DFT results

* PbLa2Te4 [I-42d]: r2SCAN+rVV10 net magnetic moment μ 0.00 Bohr magnetons per atom
* bismuth ruthenium oxide (Bi12RuO20) [I23]: HSE06 net magnetic moment μ 0.00 Bohr magnetons per atom
* Li-Sc-Mg compound LiSc2Mg8 [I4/mmm]: r²SCAN (remark: the magnetic order is undecided) net magnetic moment μ 0.13 Bohr magnetons per atom
* copper mercury indium sulfide (CuHg2InS4) [I-4]: r²SCAN net magnetic moment μ 0.00 Bohr magnetons per atom
* calcium yttrium telluride (CaY2Te3) [P-3m1]: r2SCAN+rVV10 net magnetic moment μ 0.00 Bohr magnetons per atom
* Ni6SbTe2 [I-4m2]: r2SCAN+rVV10 net magnetic moment μ 0.00 Bohr magnetons per atom
* Mn2In2O7 [Fd-3m]: r²SCAN net magnetic moment μ 0.55 Bohr magnetons per atom
* BaPd2S4 [P21/m]: HSE06 net magnetic moment μ 0.00 Bohr magnetons per atom
* bismuth cobalt oxide (BiCo2O6) [P4_2/mnm]: HSE06 (remark: the magnetic order is undecided) net magnetic moment μ 0.33 Bohr magnetons per atom
* tantalum chromium silicide (Ta2Cr3Si) [P6_3/mmc]: r2SCAN+rVV10 net magnetic moment μ 0.00 Bohr magnetons per atom
* lithium yttrium sulfide (Li5YS4) [C2/m]: r2SCAN+rVV10 net magnetic moment μ 0.00 Bohr magnetons per atom
* Ga-Sn-Bi compound GaSnBi [I4mm]: r²SCAN net magnetic moment μ 0.00 Bohr magnetons per atom
* barium arsenide (Ba4As3) [I-43d]: r2SCAN+rVV10 net magnetic moment μ 0.05 Bohr magnetons per atom
* Ti-Bi compound Ti2Bi [I4/mmm]: PBEsol net magnetic moment μ 0.00 Bohr magnetons per atom
* V-Fe-Ga compound V3Fe4Ga [R-3m]: OFR2 net magnetic moment μ 0.00 Bohr magnetons per atom
* TiFe7 [Im-3m]: r²SCAN net magnetic moment μ 1.93 Bohr magnetons per atom